r²SCAN run on Ba2Pt2SnSbGe4 in Amm2 finished: frequency of the lowest Γ-point optical mode (negative values denote imaginary frequencies) = 65.13 cm-1
r²SCAN run on Sc2Te (scandium telluride) in I4/mmm, +1.5% equibiaxial strain in (001) finished: frequency of the lowest Γ-point optical mode (negative values denote imaginary frequencies) = 86.77 cm-1
r²SCAN run on Tl3BiSe4 in I4/mmm finished: frequency of the lowest Γ-point optical mode (negative values denote imaginary frequencies) = -41.29 cm-1
PBEsol run on CdSc3N in Pm-3m, on the lattice of MgSc3N finished: frequency of the lowest Γ-point optical mode (negative values denote imaginary frequencies) = 130.3 cm-1
SevenNet-0 (machine-learned potential) run on NdNi4In intermetallic in F-43m finished: frequency of the lowest Γ-point optical mode (negative values denote imaginary frequencies) = 93.96 cm-1
PBEsol run on Mg2Cd4TeSSe4 in C2/m finished: frequency of the lowest Γ-point optical mode (negative values denote imaginary frequencies) = -29.66 cm-1
EAM (force field) run on TaPd3 intermetallic in Pmmn finished: frequency of the lowest Γ-point optical mode (negative values denote imaginary frequencies) = 11.06 cm-1
PET-OMAD-S (machine-learned potential) run on Co2N in Pnnm finished: frequency of the lowest Γ-point optical mode (negative values denote imaginary frequencies) = 118.5 cm-1
PET-MAD-S 1.6 (machine-learned potential) run on Ge2Sn4SiC in Amm2, +1.6% strain along [100], no Poisson relaxation finished: frequency of the lowest Γ-point optical mode (negative values denote imaginary frequencies) = 48.86 cm-1
PBEsol run on AuGeBi in P3m1 finished: frequency of the lowest Γ-point optical mode (negative values denote imaginary frequencies) = 77.07 cm-1
PBEsol run on ferroelectric orthorhombic ZrO2, -0.5% equibiaxial strain in (010) finished: frequency of the lowest Γ-point optical mode (negative values denote imaginary frequencies) = 125.4 cm-1, mean high-frequency relative permittivity = 5.527, mean long-wavelength refractive index = 2.351; vs experiment: unstrained ZrO2 (phase not stated): refractive index = 2.15; unstrained ZrO2 (tetragonal, P42/nmc): electronic permittivity = 4.9 (average over directions)
PBEsol run on W2CoNi intermetallic in Pmm2, at the lattice parameters of W2RuNi finished: frequency of the lowest Γ-point optical mode (negative values denote imaginary frequencies) = 62.72 cm-1